## LiAg2AlF6 in Fm-3m
MS0 results
mean atomic volume: 11 Å³ per atom

## H2HgF4 in C2/m, at 1.5 GPa
r2SCAN+D3(BJ) results
mean atomic volume: 11 Å³ per atom

## BaNiZn in P63/mmc
MACE-MPA-0 (machine-learned potential) results
shear modulus (VRH average): 15.88 GPa
modulus of elasticity (Hill average): 41.55 GPa
elastic constant C11: 60.34 GPa
elastic constant C12: 34.93 GPa
elastic constant C13: 23.92 GPa
elastic constant C33: 46.43 GPa

## BaSrBiTaO6 in Cm
HSE results
remark: doubtful: it includes the strain energy of another functional's geometry
excess enthalpy over a mechanical mixture of C2/m Ba2BiTaO6 and C2/m Sr2BiTaO6: 4.650 meV/atom

## BaSr3Ni4Si4 in I4mm, at 2 GPa
GGA-PBEsol results
mean atomic volume: 22 Å³ per atom

## Zr4Rh4Bi3Sb in P-43m
r²SCAN results
remark: doubtful
total (electronic + ionic) dielectric constant: 23

## TiGeSi in F222
r²SCAN results
density of states N(E) averaged over approximately EF ± 0.2 eV: 0.346 states/eV per atom
orientationally averaged unscreened plasma frequency: 5.142 eV
orientation-averaged ρλ product: 12.99 10⁻¹⁶ Ω m²

## NbRuAl2 in P4/mmm
GGA-PBEsol results
enthalpy of formation: -0.5 eV per atom

## AgPO3 in C2/m
GGA-PBEsol results
remark: doubtful
total (electronic + ionic) dielectric constant: 11

## SrCaCu2 in Fm-3m
HSE results
density of states N(E) averaged over approximately EF ± 0.2 eV: 0.732 states/eV per atom
Fermi-surface average of vF: 5.943 10⁵ m/s
shear modulus (VRH average): 14.77 GPa
modulus of elasticity (Hill average): 37.96 GPa
elastic constant C11: 52.98 GPa
elastic constant C12: 17.56 GPa

## Pt2FePd5 in I4/mmm
TPSS results
density of states N(E) averaged over approximately EF ± 0.4 eV: 1.228 states/eV per atom
degree of spin polarisation around EF: -26.37 %
maximum site-projected spin moment: 3.341 μB

## Al4P3As in I-42m
r²SCAN results
mean atomic volume: 21 Å³ per atom